Calculated properties

Calculations on Pb2Y2O7 in Fd-3m with r²SCAN yield a bulk modulus of 158 GPa. Calculations on (H3O)2(N2O5)(NO3)2 in C2 with r2SCAN+rVV10 yield a bulk modulus of 11 GPa. Calculations on WP4O12 in I-4 with r²SCAN yield a bulk modulus of 67 GPa. With r²SCAN, we obtain for TmZrGa4 in Imm2 a bulk modulus of 101 GPa. With r²SCAN, we obtain for TlV8Se14S2 in P2/m a bulk modulus of 19 GPa. With r²SCAN, we obtain for Mn4AlSb4 in I4/m a bulk modulus of 44 GPa. With r²SCAN, we obtain for HfGe7O16 in Fmmm a bulk modulus of 246 GPa. Calculations on Mo2O5(TeO3) in P-1 with r2SCAN+rVV10 yield a bulk modulus of 57 GPa. Calculations on Mg2Be3(PO4)3(OH)·6H2O in P63 with r²SCAN yield a bulk modulus of 61 GPa. With r²SCAN, we obtain for Li2GaRhTi2O8 in P4_32_12 a bulk modulus of 133 GPa. With r²SCAN, we obtain for K3Cu2Au11 in P2_1/m a bulk modulus of 74 GPa. With r²SCAN, we obtain for ordered Ba0.5Sr0.5WO4 in I-4 a bulk modulus of 68 GPa.